Calculated properties

compound & case & method & remark & enthalpy relative to the separated reactants at 298 K [kJ mol⁻¹] \\
\hline
product complex of the vapor-phase ligand redistribution RhCl(CO)$_{2}$ + In(CH$_{3}$)$_{3}$ → Rh(CH$_{3}$)(CO)$_{2}$ + In(CH$_{3}$)$_{2}$Cl & singlet & r²SCAN-D4//ωB97X-D3(BJ) & not checked against measurements & -180.1 \\
reactant complex of the gas-phase abstraction Rh(C2H4)2(acac) + Cl → Rh(CH3C(O)CHC(CH2)O)(C2H4)2 + HCl & doublet; acac: acetylacetonate & PW6B95-D3(BJ)//ωB97X-D3(BJ) & not checked against measurements & -175.7 \\
the reactant complex of the gas-phase ligand exchange ScCl3 + SiF4 → ScCl2F + SiClF3 & singlet & PBE0-D3(BJ)//ωB97X-D3(BJ) & not checked against measurements & -47.0 \\
the reactant complex of the gas-phase protolysis MoCp2Cl2 + HCOOH → Mo(HCOO)CpCl2 + CpH & singlet & r²SCAN-D4//ωB97X-D3(BJ) & not checked against measurements & -52.7 \\
gas-phase TiCl$_{4}$ + GeH$_{2}$ → Ti(GeH$_{2}$Cl)Cl$_{3}$ insertion intermediate & singlet, with both the old and the new bonds, off the path & r²SCAN-D4//ωB97X-D3(BJ) & not checked against measurements & -102.7 \\
reactant complex (RC) of the protolysis Al(CH$_{3}$O)$_{2}$(CH$_{3}$)(g) + CH$_{3}$OH(g) → Al(CH$_{3}$O)$_{3}$(g) + CH$_{4}$(g) & singlet & r²SCAN-D4//ωB97X-D3(BJ) & not checked against measurements & -91.1 \\
product complex of the gas-phase abstraction Ru(Me-amd)2(CO)2 + OH → Ru(CH3NC(CH3)NCH2)(Me-amd)(CO)2 + H2O & doublet; Me-amd: N,N'-dimethylacetamidinate & r²SCAN-D4//ωB97X-D3(BJ) & not checked against measurements & -167.9 \\
the reactant complex of the gas-phase protolysis Rh(OH)Cl2 + H2O → Rh(OH)2Cl + HCl & singlet & r²SCAN-D4//ωB97X-D3(BJ) & not checked against measurements; a ground state's spin is unsure & -86.7 \\
the product complex of the gas-phase abstraction Ti(N(CH3)2)3Cp + OH → Ti(CH3NCH2)(N(CH3)2)2Cp + H2O & doublet & r²SCAN-D4//ωB97X-D3(BJ) & not checked against measurements & -166.0 \\
product complex of the gas-phase reaction Ru(C2H5)Cp(CO)2 + Si(OH)3(Si(OH)3) → Ru(Si(OH)3)(C2H5)(CO)2 + Si(OH)3(cyclo[CHCHCHCHCH]) & singlet; second reactant: a molecular model of an oxygen vacancy, which is an Si-Si bond; surface modeled: silica & r²SCAN-D4//ωB97X-D3(BJ) & not checked against measurements & -36.0 \\
the reactant complex of the gas-phase ligand exchange MoH2(EtCp)2 + AlCl3 → MoH(EtCp)2Cl + AlHCl2 & singlet & PW6B95-D3(BJ)//ωB97X-D3(BJ) & not checked against measurements & -159.9 \\
the reactant complex of the gas-phase protolysis BBr3 + CH3CH2OH → BBr2OCH2CH3 + HBr & singlet & r²SCAN-D4//ωB97X-D3(BJ) & not checked against measurements & -57.7 \\